Computed values

scandium palladium germanide (ScPdGe) (Pnma)
functional: r²SCAN
magnetic moment: 0.00 μB per atom